DFT results

Formula, Symmetry, Case, experimental value, Method, Result
Ba2Cu3VS6, C2/c, -, -, r²SCAN, magnetic moment 0.0 μB per atom
Ti3TaIn2C2, P3m1, -, -, r2SCAN+rVV10, volume 15 Å³ per atom
BaCu2GeSe4, "P3121, #152", -, -, "an optimally tuned hybrid (PBE-based, with a spin-orbit correction)", "theoretical excess of the least direct gap over the band gap, by the optimally tuned hybrid 0.02 eV"
Mn2RhTi2S8, "C2/m, #12", -, -, r²SCAN, formation energy -1.1 eV per atom
PuRuB2, "Pnma, #62", -, -, r²SCAN, volume 12 Å³ per atom
(110) GdFeNi4 surface, "Cmmm, #65", slab: large, -, RPBE, adsorption energy of H by RPBE -0.70 eV; adsorption energy of O by RPBE -1.73 eV; adsorption energy of H less that of O by RPBE 1.03 eV
(101) Sr2Cu3Ge5 surface, "Ibam, #72", -, -, the study of adsorption in HSE06 (starting from r2SCAN's structures), adsorption energy of H by HSE06 -0.339 eV; adsorption energy of CO by HSE06 -0.68 eV; adsorption energy of H less that of CO by HSE06 0.35 eV
(110) Zr4N surface, "Cmce, #64", -, -, GGA-PBEsol, surface energy 2.1 J/m²
SrCaN, R3m, (10-17) surface, -, r²SCAN, surface energy 0.5 J/m²
NaGaSiO4, "Pna21, #33", -, -, DD-r2SCANH with spin-orbit coupling, excess of the least direct gap over the band gap by DD-r2SCANH 0.05 eV
scandium oxide bromide, "Pmmn, #59", -, -, "the study of doping limits (r2SCAN+rVV10, against HSE06's band edges)", p-type doping limit above the valence-band top 0.19 eV
Sr4PtO6, "R-3c, #167", -, -, "r2SCAN (on a learned potential's structures, which DFT didn't relax again where its forces were small, with any size correction from that potential's own relaxations)", migration barrier for O by vacancies along the easiest path 0.87 eV
(211) HfZr2Ge2 surface, "P4/mbm, #127", -, -, r2SCAN+rVV10, work function 3.9 eV
Hf12Sn3OsO32, C2, -, -, r²SCAN, volume 12 Å³ per atom
CaGe4O9, "C2, #5", -, -, r²SCAN, electronic permittivity by r2SCAN 3.27
zinc-blende aluminium phosphide, "F-43m, #216", -, "smallest direct gap 3.62 eV (zincblende, 300 K, excitonic gap, photoluminescence)", HSE, theoretical least direct gap 4.16 eV